DFT results

| compound | case | theory | remark | result |
|---|---|---|---|---|
| (100)-oriented silicon with 13.5 × 10¹⁴ fluorine atoms/cm² added to its bare p(2×2) asymmetric-dimer surface | one impact of a neutral 5 eV Cl atom, normal impact, aimed 0.1 Å from the top Si atom, perpendicular distances of the path 1.30 Å to F 0.8 Å above the top and 1.50 Å to F 0.6 Å above the top, slab temperature 0 K, at the largest force on the projectile | r²SCAN molecular dynamics | one trajectory, not a mean | total force on the impinging particle 13.8 eV/Å; distance between the projectile and the nearest Si atom 1.74 Å; projectile depth below the topmost host atom (negative if above) -1.86 Å; E_kin of the projectile 0.67 eV |
| rearranged amorphous Al2O3 with F | one impact of a neutral 25 eV Ar atom, 0° incidence, line of flight 1.32 Å from F located 0.7 Å above the top and 1.45 Å from Al located 0.5 Å under the top, surface temperature 0 K, at the frame of greatest force on the projectile | r²SCAN molecular dynamics | one trajectory, not a mean; a learned potential made the glass | total force on the impinging particle 17.6 eV/Å; distance between the projectile and the nearest O atom 1.81 Å; projectile depth below the topmost host atom (negative if above) -0.26 Å; E_kin of the projectile 9.52 eV |
| bare Cu(100) | one impact of a neutral 25 eV Ar atom, incident along the normal, on a line that passes 0.95 Å from Cu at the top and 1.75 Å from Cu at the top, slab at 0 K, at the moment of the greatest force on the projectile | r²SCAN molecular dynamics | one trajectory, not a mean | total force on the impinging particle 40.0 eV/Å; distance between the projectile and the nearest Cu atom 1.50 Å; projectile depth below the topmost host atom (negative if above) -0.92 Å; E_kin of the projectile 9.41 eV |
| MoS2 (monolayer) | one impact of a neutral 25 eV Ar atom, 0° incidence, targeted 0.1 Å from the highest atom, which is S, passing 0.10 Å from S level with the top and 1.73 Å from Mo 1.6 Å under the top, 0 K slab, when the force on the projectile peaks | r²SCAN molecular dynamics | one trajectory, not a mean | total force on the impinging particle 28.8 eV/Å; distance between the projectile and the nearest S atom 1.59 Å; projectile depth below the topmost host atom (negative if above) -1.29 Å; E_kin of the projectile 6.95 eV |